| Formula | Symmetry | Theory | Result |
|---|---|---|---|
| triclinic C<sub>8</sub>H<sub>12</sub>N<sub>6</sub>O<sub>3</sub> | P-1, triclinic | r²SCAN+rVV10 | average net Bader charge per C atom 0.92 e; average net Bader charge per H atom 0.34 e; average net Bader charge per O atom -1.23 e; average net Bader charge per N atom -1.30 e |
| monoclinic MoV<sub>2</sub>F<sub>8</sub> | C2/m, monoclinic | r²SCAN+U | average net Bader charge per V atom 1.91 e; average net Bader charge per Mo atom 2.22 e; average net Bader charge per F atom -0.76 e |
| trigonal SnHfCrO<sub>6</sub> | P-31c, trigonal | r²SCAN+U | average net Bader charge per Cr atom 2.08 e; average net Bader charge per Hf atom 2.71 e; average net Bader charge per Sn atom 2.62 e; average net Bader charge per O atom -1.23 e |
| monoclinic InTeAt | P2<sub>1</sub>/c, monoclinic | r²SCAN+rVV10 | average net Bader charge per In atom 0.85 e; average net Bader charge per Te atom -0.47 e; average net Bader charge per At atom -0.39 e |
| Ba8Ni2Cu | C2/m | DFT (r2SCAN) | average net Bader charge per Ba atom 0.60 e; average net Bader charge per Ni atom -1.60 e; average net Bader charge per Cu atom -1.62 e |
| orthorhombic Zn<sub>5</sub>Au<sub>6</sub>Ca<sub>3</sub> | Pmmn, orthorhombic | DFT (r2SCAN) | average net Bader charge per Ca atom 1.45 e; average net Bader charge per Au atom -0.92 e; average net Bader charge per Zn atom 0.23 e |
| orthorhombic BiRb<sub>5</sub>O<sub>4</sub>F<sub>2</sub> | Amm2, orthorhombic | r²SCAN+rVV10 | average net Bader charge per Rb atom 0.86 e; average net Bader charge per Bi atom 2.28 e; average net Bader charge per O atom -1.20 e; average net Bader charge per F atom -0.88 e |
| orthorhombic LuLa<sub>2</sub>SbO<sub>7</sub> | Imma, orthorhombic | DFT (r2SCAN) | average net Bader charge per La atom 2.17 e; average net Bader charge per Lu atom 2.22 e; average net Bader charge per Sb atom 3.06 e; average net Bader charge per O atom -1.37 e |
| monoclinic Al<sub>2</sub>Cu<sub>4</sub>Ca<sub>3</sub> | C2/m, monoclinic | DFT (r2SCAN) | average net Bader charge per Ca atom 1.35 e; average net Bader charge per Cu atom -1.30 e; average net Bader charge per Al atom 0.58 e |
| monoclinic NbSBr<sub>3</sub> | C2/c, monoclinic | r²SCAN+rVV10 | average net Bader charge per Nb atom 1.80 e; average net Bader charge per S atom -0.30 e; average net Bader charge per Br atom -0.50 e |
| triclinic Mn<sub>4</sub>Na<sub>8</sub>O<sub>11</sub> | P1, triclinic | r²SCAN+U | average net Bader charge per Na atom 0.85 e; average net Bader charge per Mn atom 1.82 e; average net Bader charge per O atom -1.28 e |
| CuNiP2O7 | C2 | r²SCAN+U | average net Bader charge per Cu atom 1.35 e; average net Bader charge per Ni atom 1.45 e; average net Bader charge per P atom 3.90 e; average net Bader charge per O atom -1.51 e |
| CaPt2In | P63/mmc | DFT (r2SCAN) | average net Bader charge per Ca atom 1.41 e; average net Bader charge per Pt atom -1.05 e; average net Bader charge per In atom 0.69 e |
| hexagonal Zn<sub>3</sub>Cu<sub>2</sub>NiHf<sub>3</sub> | P-62m, hexagonal | DFT (r2SCAN) | average net Bader charge per Hf atom 1.59 e; average net Bader charge per Ni atom -0.91 e; average net Bader charge per Cu atom -1.38 e; average net Bader charge per Zn atom -0.37 e |
| C14H12F2MnO6 | P21/c | r²SCAN+rVV10 | average net Bader charge per Mn atom 1.63 e; average net Bader charge per H atom 0.27 e; average net Bader charge per C atom 0.31 e; average net Bader charge per O atom -1.29 e; average net Bader charge per F atom -0.70 e |
| rhombohedral AuAgPd<sub>2</sub> | R3m, rhombohedral | DFT (r2SCAN) | average net Bader charge per Pd atom -0.03 e; average net Bader charge per Ag atom 0.15 e; average net Bader charge per Au atom -0.09 e |